- zinc-blende ZnS [F-43m, #216], sulfur-on-zinc antisite, charge +1, Cs but nearly C2v symmetry, atom: the defect's S, with 2 S as neighbours: r2SCAN S-S-S bond angle 117 °